Calculated properties

compound	system	functional	shortest I-Ni distance (adsorbate I, surface Ni) [Å]
atomic I adsorbed on Ni-terminated δ-Ni2Si(100) (axes b < a < c) precovered with 22.9 Ni per nm²	1.05 nm² cell	rev-vdW-DF2	2.60